Computed values

Calculations on SrNbSbS6 [P312] with MACE-MPA-0 (machine-learned potential) yield a formation energy of -0.78 eV/atom.
Calculations on ordered PbHf0.5Ti0.5O3 [Amm2] with MACE-MPA-0 (machine-learned potential) yield a formation energy of -2.60 eV/atom.
Calculations on InTaSe4 [P2/m] with PBE+D3(BJ) yield a formation energy of -0.53 eV/atom.
Calculations on AgCuAs2Se2 [Pmn21] with r²SCAN+D4 yield a formation energy of -0.11 eV/atom.
With GGA-PBEsol, we obtain for CoAuAg6In4 [Cm] a formation energy of 0.01 eV/atom.
Calculations on ScAlO3 [R32] with GGA-PBE (remark: doubtful: it includes the strain energy of another functional's geometry) yield a formation energy of -3.16 eV/atom.
With GGA-PBE, we obtain for Zn2HgSTe2 [P3m1] a formation energy of -0.36 eV/atom.
With DFT-LDA, we obtain for HfSi7C4Ge4 [P3m1] (remark: doubtful: it includes the strain energy of another functional's geometry) a formation energy of 0.14 eV/atom.
With GGA-PBEsol, we obtain for PbSnSSe [P4/mmm] a formation energy of -0.49 eV/atom.
Calculations on TiVO4 [Cmmm] with GGA-PBEsol (remark: doubtful: it includes the strain energy of another functional's geometry) yield a formation energy of -2.69 eV/atom.
With WC, we obtain for SiCO4 [P2] (remark: doubtful: it includes the strain energy of another functional's geometry) a formation energy of -1.80 eV/atom.
Calculations on a 2D sheet of CdSiS3 with GGA-PBE (remark: doubtful: it includes the strain energy of another functional's geometry) yield a formation energy of -0.25 eV/atom.
Calculations on LiTbMn6O8 [R3] with PBE+U yield a formation energy of -2.11 eV/atom.
With GGA-PBEsol, we obtain for Fe2RuNi2 [R-3m] a formation energy of 0.10 eV/atom.
With rev-vdW-DF2, we obtain for ordered MoS0.25Te1.75 [Pm] a formation energy of -0.33 eV/atom.
Calculations on Cs2RbFeF6 [Fm-3m] with PBE+U yield a formation energy of -2.95 eV/atom.
With r²SCAN, we obtain for HfIr2NiSi4 [Pm] a formation energy of -0.54 eV/atom.
With PW91, we obtain for TaPF [Cmmm] a formation energy of -1.10 eV/atom.
With r²SCAN, we obtain for RhAl3 [R-3m] a formation energy of -0.43 eV/atom.
With GGA-PBE, we obtain for GeGa2Te4 [R-3m] (remark: doubtful: it includes the strain energy of another functional's geometry) a formation energy of -0.16 eV/atom.
With SCAN, we obtain for TaHfN [P31m] (remark: doubtful: it includes the strain energy of another functional's geometry) a formation energy of -1.21 eV/atom.
Calculations on AlB5N4Sb2 [P3m1] with MACE-MPA-0 (machine-learned potential) (remark: doubtful: it includes the strain energy of another functional's geometry) yield a formation energy of 0.28 eV/atom.
Calculations on Cs2SnBrI5 [I4mm] with PET-MAD-S 1.6 (machine-learned potential) yield a formation energy of -1.29 eV/atom.
With SevenNet-l3i5 (machine-learned potential), we obtain for Mn6IrNiN2 [Fm-3m] a formation energy of -0.16 eV/atom.
With r²SCAN+rVV10, we obtain for Ti4S2Se3Te3 [P3m1] a formation energy of -1.07 eV/atom.
With PET-OMAD-S (machine-learned potential), we obtain for ScNbSi4 [F222] a formation energy of -0.56 eV/atom.
Calculations on HfMoN2 [P3m1] with DFT-LDA (remark: doubtful: it includes the strain energy of another functional's geometry) yield a formation energy of -1.48 eV/atom.
With MACE-MPA-0 (machine-learned potential), we obtain for Cu6MgO4 [P63mc] a formation energy of -0.51 eV/atom.
With WC, we obtain for 2H-WTe2 [P63/mmc] (remark: doubtful: it includes the strain energy of another functional's geometry) a formation energy of -0.10 eV/atom. As measured, WTe2 (Pmn21) has a formation enthalpy of -38 kJ/mol (single crystal, 298.15 K, fluorine combustion calorimetry).
With MACE-MPA-0 (machine-learned potential), we obtain for TaCr5N6 [C2/m] a formation energy of -0.56 eV/atom.
With GGA-PBEsol, we obtain for NbWO5 [Amm2] a formation energy of -2.42 eV/atom.
With GGA-PBE, we obtain for Hg2SnSe2Te [Imm2] (remark: doubtful: it includes the strain energy of another functional's geometry) a formation energy of -0.18 eV/atom.